Simulation summary

transition-state theory on r2SCAN+rVV10 run on Cu (111), bare, reaction C8H18O3P* + H2 → OctPO3H2 + H* at a full inhibitor layer of octylphosphonic acid (bound by OctPO3H2 → PC8H18O3* + ½ H2; 5.4 per nm²), 1.48 nm² cell, gas at 10 Pa (remark: this method missed its lab check on layers' densities and losses; a higher saddle may lie on the way; other bonds change too) finished: log10(net TOF / s⁻¹) at 150 °C, without competing reactions = -8.5, log10(net TOF / s⁻¹) at 250 °C, without competing reactions = -6.2, log10(net TOF / s⁻¹) at 350 °C, without competing reactions = -4.8, log10(net TOF / s⁻¹) at 450 °C, without competing reactions = -3.8
transition-state theory on ωB97M-V//r2SCAN+rVV10 run on amorphous HfO2 surface with an OH density of 6.7 nm⁻² and chemisorbed O-Ru(C6H6)(chd·H)* formed when Ru(C6H6)(chd) reacts at O-H* with H transferred to the chd ligand, reaction Ru(C6H6)(chd·H)* + H2 → RuH(C6H6)(chd·H)* + H* (with that H on an atom that held the fragment), 1.19 nm² cell, gas at 10 Pa (remark: not checked against measurements; a barrierless path may exist; a lower path may exist; one patch of a glass that a learned potential made; the product can fall back, so it assumes a further step that takes 1 s; with estimated vibrations) finished: log10(net TOF / s⁻¹) at 150 °C, without competing reactions = -19.5, log10(net TOF / s⁻¹) at 250 °C, without competing reactions = -15.9, log10(net TOF / s⁻¹) at 350 °C, without competing reactions = -15.0, log10(net TOF / s⁻¹) at 450 °C, without competing reactions = -14.5
transition-state theory on ωB97M-V//r2SCAN+rVV10 run on hydroxylated (-111) surface of monoclinic ZrO2, with 4.5 bridging OH groups per nm², reaction O-[C3H9Si]* + HfCl4 → O-HfCl3* + [C3H9Si]Cl at a full inhibitor layer of (dimethylamino)trimethylsilane (bound by SiMe3(NMe2) + H* → SiC3H9* + C2H7N; 3.0 per nm²), 1.33 nm² cell, gas at 10 Pa (remark: not checked against measurements; from a constrained structure, not a true saddle; the top may be a constrained point on the way into the layer; with estimated vibrations) finished: log10(net TOF / s⁻¹) at 150 °C, without competing reactions = -7.2, log10(net TOF / s⁻¹) at 250 °C, without competing reactions = -6.2, log10(net TOF / s⁻¹) at 350 °C, without competing reactions = -5.5
transition-state theory on optB88-vdW//r2SCAN+rVV10 run on amorphous Al2O3 with 7.2×10¹⁴ OH/cm², reaction SiH3Cl → SiH3* + Cl* (with one of the surface's OH pulled off it and onto the Si in the product's settled form, so that the unit has no bond to the surface), 1.11 nm² cell, gas at 10 Pa (remark: r2SCAN+rVV10 missed its lab check on sticking probabilities; a lower path may exist; a product has no bond to the surface, and might desorb; includes a surface proton's move; one patch of a glass that a learned potential made; the product can fall back, so it assumes a further step that takes 1 s; the slab has a lower form; with estimated vibrations) finished: log10(net TOF / s⁻¹) at 150 °C, without competing reactions = -4.4, log10(net TOF / s⁻¹) at 250 °C, without competing reactions = -4.0, log10(net TOF / s⁻¹) at 350 °C, without competing reactions = -5.4, log10(net TOF / s⁻¹) at 450 °C, without competing reactions = -6.6
transition-state theory on rev-vdW-DF2//r2SCAN+rVV10 run on bare TiN(100) slab, reaction [C6H6N]* + InCp → C5H5* + [C6H6N]In (InCp = (cyclopentadienyl)indium) at a full inhibitor layer of aniline (bound by aniline → C6H6N* + ½ H2; 4.5 per nm²), 1.78 nm² cell, gas at 10 Pa (remark: not checked against measurements; from a constrained structure, not a true saddle; its electronic state is in doubt; the final products' energy is unknown; with estimated vibrations) finished: log10(net TOF / s⁻¹) at 150 °C, without competing reactions = -47.4, log10(net TOF / s⁻¹) at 250 °C, without competing reactions = -38.3, log10(net TOF / s⁻¹) at 350 °C, without competing reactions = -32.1
transition-state theory on rev-vdW-DF2//r2SCAN+rVV10 run on wurtzite CoO(0001) with 5.7 bridging OH per nm² (a model of cobalt's native oxide), reaction Ru(tmm)(CO)3 → Ru(tmm)(CO)2* + CO (Ru(tmm)(CO)3 = tricarbonyl(trimethylenemethane)ruthenium) at a full inhibitor layer of 3-hexyne (bound by hexyne + H* → C6H11*; 2.8 per nm²), 1.40 nm² cell, gas at 10 Pa (remark: not checked against measurements; from a constrained structure, not a true saddle; the final products' energy is unknown; this method nearly closes the oxide's gap; with estimated vibrations) finished: log10(net TOF / s⁻¹) at 150 °C, without competing reactions = -47.8, log10(net TOF / s⁻¹) at 250 °C, without competing reactions = -38.7, log10(net TOF / s⁻¹) at 350 °C, without competing reactions = -32.6
transition-state theory on HSE06-D3(BJ)//r2SCAN+rVV10 run on hydroxyl-covered hexagonal La2O3(0001) (OH coverage 10.0 nm⁻²), reaction HfCl4 → HfCl3* + Cl* at a full inhibitor layer of aniline (bound by aniline + OH* → C6H6N* + H2O; 3.3 per nm²), less one molecule per cell,, 1.20 nm² cell, gas at 10 Pa (remark: not checked against measurements; from a constrained structure, not a true saddle; other bonds change too; the inhibitors move aside, over an unknown barrier; the slab has a lower form; the surface has many forms, and lower ones may exist; with estimated vibrations) finished: log10(net TOF / s⁻¹) at 150 °C, without competing reactions = 4.2, log10(net TOF / s⁻¹) at 250 °C, without competing reactions = 4.1, log10(net TOF / s⁻¹) at 350 °C, without competing reactions = 4.1
transition-state theory on HSE06-D3(BJ)//r2SCAN+rVV10 run on amorphous SiO2 with 4.1×10¹⁴ OH/cm², reaction O-H* + TiI4 → O-TiI3* + HI at a full inhibitor layer of (dimethylamino)trimethylsilane (bound by SiMe3(NMe2) + H* → SiC3H9* + C2H7N; 2.8 per nm²), 1.45 nm² cell, gas at 10 Pa (remark: not checked against measurements; one patch of a glass that a learned potential made; the slab has a lower form; with estimated vibrations) finished: log10(net TOF / s⁻¹) at 250 °C, without competing reactions = -17.6, log10(net TOF / s⁻¹) at 400 °C, without competing reactions = -14.1, log10(net TOF / s⁻¹) at 550 °C, without competing reactions = -11.9
transition-state theory on rev-vdW-DF2//r2SCAN+rVV10 run on (110)-oriented W with a (2×1) superstructure of O in threefold hollows (one O per two surface W atoms), reaction [C4H9S]* + MoCl5 → Cl* + [C4H9S]MoCl4 at a full inhibitor layer of butanethiol (bound by BuSH → C4H9S* + ½ H2; 5.3 per nm²), 1.70 nm² cell, gas at 10 Pa (remark: not checked against measurements; a higher saddle may lie on the way; an inhibitor lifts off the surface, over an unknown barrier; each molecule is taken to wait as the bound ion; from a constrained structure, not a true saddle; the adsorbed precursor is ionized, so this holds only at about one per cell; with estimated vibrations) finished: log10(net TOF / s⁻¹) at 250 °C, without competing reactions = -7.5, log10(net TOF / s⁻¹) at 400 °C, without competing reactions = -6.0, log10(net TOF / s⁻¹) at 550 °C, without competing reactions = -5.0
transition-state theory on rev-vdW-DF2//r2SCAN+rVV10 run on Pt (111), bare, reaction MoCl5 → MoCl4* + Cl* at a full inhibitor layer of butanethiol (bound by BuSH → C4H9S* + ½ H2; 5.4 per nm²), less one molecule per cell,, 1.67 nm² cell, gas at 10 Pa (remark: not checked against measurements; from a constrained structure, not a true saddle; the inhibitors move aside, over an unknown barrier; the product can fall back, so it assumes a further step that takes 1 s; with estimated vibrations) finished: log10(net TOF / s⁻¹) at 250 °C, without competing reactions = -1.4, log10(net TOF / s⁻¹) at 400 °C, without competing reactions = -4.1, log10(net TOF / s⁻¹) at 550 °C, without competing reactions = -5.8
transition-state theory on HSE06-D3(BJ)//r2SCAN+rVV10 run on OH-covered Cu2O(100) (5.6 bridging OH per nm²), a model for native Cu oxide, reaction O-H* + MoO2(acac)2 → O-MoO(OH)(acac)2* (MoO2(acac)2 = bis(acetylacetonato)dioxomolybdenum), 1.43 nm² cell, gas at 10 Pa (remark: r2SCAN+rVV10 missed its lab check on sticking probabilities; a higher saddle may lie on the way; an unconfirmed saddle; crowded by its periodic images; from a constrained structure, not a true saddle; its electronic state is in doubt; the product can fall back, so it assumes a further step that takes 1 s; with estimated vibrations) finished: log10(net TOF / s⁻¹) at 150 °C, without competing reactions = -2.6, log10(net TOF / s⁻¹) at 250 °C, without competing reactions = -3.9, log10(net TOF / s⁻¹) at 350 °C, without competing reactions = -6.0, log10(net TOF / s⁻¹) at 450 °C, without competing reactions = -7.5
transition-state theory on r2SCAN+rVV10 run on β-Si3N4(0001) with surface group densities of 6.0 nm⁻² (OH) and 6.0 nm⁻² (NH), reaction O-H* + Si(nPr)(OMe)3 → O-Si(nPr)(OMe)2* + MeOH (Si(nPr)(OMe)3 = trimethoxy(propyl)silane), 1.50 nm² cell, gas at 10 Pa (remark: this method missed its lab check on sticking probabilities; a lower path may exist; the slab has a lower form) finished: log10(net TOF / s⁻¹) at 150 °C, without competing reactions = -5.7, log10(net TOF / s⁻¹) at 250 °C, without competing reactions = -5.4, log10(net TOF / s⁻¹) at 350 °C, without competing reactions = -5.1, log10(net TOF / s⁻¹) at 450 °C, without competing reactions = -4.9
transition-state theory on r2SCAN+rVV10 run on 4H-SiC(0001), with one H on each top Si atom, reaction Ru(PhEt)(Et-chd) → Ru(PhEt)* + Et-chd (Ru(PhEt)(Et-chd) = (1-ethyl-1,4-cyclohexadiene)(ethylbenzene)ruthenium), 0.98 nm² cell, gas at 10 Pa (remark: this method missed its lab check on sticking probabilities; a lower path may exist; a structure isn't fully relaxed; crowded by its periodic images; on the hexagonally stacked one of this polytype's two terraces; the saddle may be that of another motion) finished: log10(net TOF / s⁻¹) at 150 °C, without competing reactions = -13.5, log10(net TOF / s⁻¹) at 250 °C, without competing reactions = -10.9, log10(net TOF / s⁻¹) at 350 °C, without competing reactions = -9.2, log10(net TOF / s⁻¹) at 450 °C, without competing reactions = -7.9
transition-state theory on optB88-vdW//r2SCAN+rVV10 run on bare TiSi2 (C54) (001), reaction Hf(NMe2)4 → C8H23HfN4* + H* (by C-H scission; Hf(NMe2)4 = tetrakis(dimethylamido)hafnium) at a full inhibitor layer of pyridine (bound by pyridine → C5H4N* + H*; 3.8 per nm²), less one molecule per cell,, 1.57 nm² cell, gas at 10 Pa (remark: not checked against measurements; assumes that the H is carried off; from a constrained structure, not a true saddle; its electronic state is in doubt; the slab has a lower form; with estimated vibrations) finished: log10(net TOF / s⁻¹) at 150 °C, without competing reactions = -14.1, log10(net TOF / s⁻¹) at 250 °C, without competing reactions = -12.8, log10(net TOF / s⁻¹) at 350 °C, without competing reactions = -11.9
transition-state theory on r2SCAN+rVV10 run on amorphous MoO3 with 4.1 OH per nm² (a model of molybdenum's native oxide), reaction O-H* + Ru(EtCp)2 → O-Ru(EtCp)* + EtCpH (Ru(EtCp)2 = bis(ethylcyclopentadienyl)ruthenium) at a full inhibitor layer of bis(dimethylamino)dimethylsilane (bound by SiMe2(NMe2)2 + H* → SiC4H12N* + C2H7N; 2.0 per nm²), 1.46 nm² cell, gas at 10 Pa (remark: not checked against measurements; a higher saddle may lie on the way; a spectator ligand has slipped on or left its metal; a structure isn't fully relaxed; no saddle was found; one patch of a glass that a learned potential made; the products lie above the transition state; with estimated vibrations) finished: log10(net TOF / s⁻¹) at 150 °C, without competing reactions = -21.7, log10(net TOF / s⁻¹) at 250 °C, without competing reactions = -17.7, log10(net TOF / s⁻¹) at 350 °C, without competing reactions = -14.9
transition-state theory on HSE06-D3(BJ)//r2SCAN+rVV10 run on amorphous WO3 with 4.1 OH per nm² (a model of tungsten's native oxide), carrying the product of O-H* + Mo(cht)(CO)3 → O-Mo(CO)3(cht·H)*, reaction Mo(CO)3(cht·H)* + H2 → MoH(CO)3(cht·H)* + H* (with that H on an atom that held the fragment), 1.46 nm² cell, gas at 10 Pa (remark: not checked against measurements; a by-product's leaving isn't counted; a lower path may exist; a product has no bond to the surface, and might desorb; an unconfirmed saddle; one patch of a glass that a learned potential made; other bonds change too; the precursor's own reaction is doubtful; the product can fall back, so it assumes a further step that takes 1 s; with estimated vibrations) finished: log10(net TOF / s⁻¹) at 150 °C, without competing reactions = -11.0, log10(net TOF / s⁻¹) at 250 °C, without competing reactions = -11.0, log10(net TOF / s⁻¹) at 350 °C, without competing reactions = -11.1, log10(net TOF / s⁻¹) at 450 °C, without competing reactions = -11.2
transition-state theory on HSE06-D3(BJ)//r2SCAN+rVV10 run on H-terminated Ge(100)-(2×1), one H per surface dimer atom, reaction Ge-H* + MoO2Cl2 → Ge-Cl* + MoHO2Cl, 1.28 nm² cell, gas at 10 Pa (remark: r2SCAN+rVV10 missed its lab check on sticking probabilities) finished: log10(net TOF / s⁻¹) at 150 °C, without competing reactions = -3.0, log10(net TOF / s⁻¹) at 250 °C, without competing reactions = -2.5, log10(net TOF / s⁻¹) at 350 °C, without competing reactions = -2.1, log10(net TOF / s⁻¹) at 450 °C, without competing reactions = -1.8
transition-state theory on rev-vdW-DF2//r2SCAN+rVV10 run on Co (0001), bare, reaction [C6H5N]H* + CoCp(CO)2 → [C6H5N]Co(CO)2* + CpH (CoCp(CO)2 = dicarbonyl(cyclopentadienyl)cobalt) at a full inhibitor layer of aniline (bound by aniline → C6H6N* + ½ H2; 2.0 per nm²), 1.47 nm² cell, gas at 10 Pa (remark: not checked against measurements; with estimated vibrations) finished: log10(net TOF / s⁻¹) at 150 °C, without competing reactions = -11.5, log10(net TOF / s⁻¹) at 250 °C, without competing reactions = -9.6, log10(net TOF / s⁻¹) at 350 °C, without competing reactions = -8.3
transition-state theory on optB88-vdW//r2SCAN+rVV10 run on Ir (111), bare, reaction MoCl5 → MoCl4* + Cl* at a full inhibitor layer of (dimethylamino)trimethylsilane (bound by SiMe3(NMe2) → SiC5H14N* + ½ H2; 1.9 per nm²), less one molecule per cell,, 1.59 nm² cell, gas at 10 Pa (remark: not checked against measurements; the product can fall back, so it assumes a further step that takes 1 s; with estimated vibrations) finished: log10(net TOF / s⁻¹) at 250 °C, without competing reactions = 0.8, log10(net TOF / s⁻¹) at 400 °C, without competing reactions = 0.8, log10(net TOF / s⁻¹) at 550 °C, without competing reactions = 0.8
transition-state theory on rev-vdW-DF2//r2SCAN+rVV10 run on distorted cubic TaN(100), bare, reaction [C4H12NSi]* + Hf(NMe2)4 → NMe2* + [C4H12NSi]Hf(NMe2)3* (Hf(NMe2)4 = tetrakis(dimethylamido)hafnium) at a full inhibitor layer of bis(dimethylamino)dimethylsilane (bound by SiMe2(NMe2)2 → SiC4H12N* + C2H6N*; 1.3 per nm²), 1.54 nm² cell, gas at 10 Pa (remark: not checked against measurements; from a constrained structure, not a true saddle; its electronic state is in doubt; the final products' energy is unknown; the ideal slab's distortion is peculiar to this cell; with estimated vibrations) finished: log10(net TOF / s⁻¹) at 150 °C, without competing reactions = -41.1, log10(net TOF / s⁻¹) at 250 °C, without competing reactions = -34.9, log10(net TOF / s⁻¹) at 350 °C, without competing reactions = -30.7
transition-state theory on r2SCAN+rVV10 run on Mo (110), bare, reaction AlCl3 → AlCl2* + Cl* at a full inhibitor layer of butanethiol (bound by BuSH → C4H9S* + ½ H2; 5.9 per nm²), 1.54 nm² cell, gas at 10 Pa (remark: not checked against measurements; from a constrained structure, not a true saddle; other bonds change too; the inhibitors move aside, over an unknown barrier; the top may be a constrained point on the way into the layer; with estimated vibrations) finished: log10(net TOF / s⁻¹) at 150 °C, without competing reactions = -25.7, log10(net TOF / s⁻¹) at 250 °C, without competing reactions = -20.7, log10(net TOF / s⁻¹) at 350 °C, without competing reactions = -17.3
transition-state theory on r2SCAN+rVV10 run on Si0.5Ge0.5(100)-(2×1), with one H on each dimer atom, reaction Ge-H* + RuCp2 → Ge-Ru(C5H5)* + CpH (RuCp2 = bis(cyclopentadienyl)ruthenium), 1.22 nm² cell, gas at 10 Pa (remark: this method missed its lab check on sticking probabilities; one random arrangement of the alloy; with estimated vibrations) finished: log10(net TOF / s⁻¹) at 150 °C, without competing reactions = -20.0, log10(net TOF / s⁻¹) at 250 °C, without competing reactions = -15.3, log10(net TOF / s⁻¹) at 350 °C, without competing reactions = -12.1, log10(net TOF / s⁻¹) at 450 °C, without competing reactions = -9.8
transition-state theory on rev-vdW-DF2//r2SCAN+rVV10 run on Ru (0001), bare, reaction Hf(NMe2)4 → C8H23HfN4* + H* (by C-H scission; Hf(NMe2)4 = tetrakis(dimethylamido)hafnium) at a full inhibitor layer of 1-hexene (bound by BuCHCH2 → C6H11* + ½ H2; 4.4 per nm²), 1.57 nm² cell, gas at 10 Pa (remark: not checked against measurements; assumes that the H is carried off; the inhibitors move aside, over an unknown barrier; with estimated vibrations) finished: log10(net TOF / s⁻¹) at 150 °C, without competing reactions = -31.5, log10(net TOF / s⁻¹) at 250 °C, without competing reactions = -26.7, log10(net TOF / s⁻¹) at 350 °C, without competing reactions = -23.5
transition-state theory on r2SCAN+rVV10 run on Si(100)-(2×1), with one H on each dimer atom, carrying the product of Si-H* + MoO2Cl2 → Si-MoO2Cl* + HCl (with one of its O inserted into a bond of the surface), reaction MoOCl(μ-O)* + H2 → MoHO(μ-O)* + HCl, 1.18 nm² cell, gas at 10 Pa (remark: not checked against measurements; a barrierless path may exist; a lower path may exist; a spin crossing wasn't calculated; a structure isn't fully relaxed; the precursor's own reaction is doubtful) finished: log10(net TOF / s⁻¹) at 150 °C, without competing reactions = -12.2, log10(net TOF / s⁻¹) at 250 °C, without competing reactions = -9.1, log10(net TOF / s⁻¹) at 350 °C, without competing reactions = -7.0, log10(net TOF / s⁻¹) at 450 °C, without competing reactions = -5.6